Computed values

With r2SCAN with HSE06 band edges, we obtain for a C-on-O substitution (C_O) in bismuth platinate pyrochlore (on the 48f position with (x, y, z) = (0.42, 0.12, 0.12)) (remark: further charges may be stable) a number of unpaired electrons in the 0 charge state of 0.00 and a number of unpaired electrons in the -1 charge state of 1.
Calculations on the F–Hf complex (F_O–Hf_Zr) in monoclinic zirconium dioxide with PBE0 yield an E(+/0) - E_VBM of 5.50 eV.
Calculations on the (100) facet of C4H14F2N2O10P2U2 in No. 2 (O-terminated, with a half layer of F and H beneath, from the bulk band edges) with r2SCAN+rVV10 yield a CBM depth below vacuum of 5.0 eV.
With HSE06, we obtain for Sb on Ge's site next to interstitial O in diamond-cubic Ge in Fd-3m an Eb (Fermi level at the valence band maximum, energy released on pairing) of 0.00 eV, an Eb (Fermi level in the middle of the gap, energy released on pairing) of 0.00 eV, an Eb (Fermi level at the conduction band minimum, energy released on pairing) of 0.00 eV and an Eb (neutral defects, energy released on pairing) of 0.00 eV.